Simulation summary

We ran r2SCAN on r2SCAN+rVV10 geometries on a surface O atom (bonded to 3 Hf, and to S of the adsorbate; 0.7 Å below the adsorbate-free surface's top heavy atom) beside intact adsorbed SOCl2 on hydroxylated monoclinic HfO2(-111), with 2.3 terminal OH and 2.3 bridging OH per nm² (coverage 0.76 per nm²) (remark: partly dissociated, with a bond stretched by over 18%; at best metastable, as a reacted form is lower) and found that its ground-state q_Bader(O) is -1.33 e and its net Bader charge of the core-ionized oxygen atom, core-hole charge included is -0.80 e.